At the r2SCAN level, F6NbSr (space group R-3m, No. 166) (remark: the magnetic order is undecided) shows a magnetic moment of 0.12 μB per atom.
At the r2SCAN level, the (11-1) facet of S8V7 (space group C2/m, No. 12) shows an adsorption energy of whole N2 in r2SCAN of -1.23 eV.
According to r²SCAN+rVV10, C3NY8 (space group R-3m, No. 166) has a largest atomic moment of 0.04 μB, a magnetisation of 0.06 T and a size of the spin polarisation at Fermi level of 4 %.
At the a search for hops corrected in HSE06 (with a learned potential, which alone relaxed some or all structures) level, Ba3NiO4 (space group R-3, No. 148) (remark: here with no correction for the supercell's size) shows a migration barrier for O by vacancies in all three directions, by HSE06 of 1.27 eV.